Simulation summary

Task: estimate the GGA-PBEsol result for In2Sc2S in R-3m (-1.5% [11-20] uniaxial strain, lateral dimensions fixed).
Answer: lowest optical phonon at the zone centre (negative if imaginary) 47.77 cm⁻¹